Formula & Case & Method & Remark & Arrhenius activation energy of molecular desorption at 400 °C [eV] & Base-10 logarithm of the Arrhenius A factor for non-dissociative desorption in s⁻¹ at 400 °C & 250 °C rate constant for desorption as the intact molecule, as log10(k/s⁻¹) & 400 °C rate constant for desorption as the intact molecule, as log10(k/s⁻¹) & 550 °C rate constant for desorption as the intact molecule, as log10(k/s⁻¹) \\
\hline
OH-terminated amorphous SiO$_{2}$ (4.1 OH nm⁻²) & MoCl5 adsorbed on a full inhibitor layer of butanoic acid (bound by nPrCOOH + OH* → C4H7O2* + H2O; 3.4 per nm²), 1.45 nm² supercell & transition-state theory on r2SCAN+rVV10 & not checked against measurements; one patch of a glass that a learned potential made; the slab has a lower form; with estimated vibrations & 1.21 & 17.6 & 5.9 & 8.5 & 10.1 \\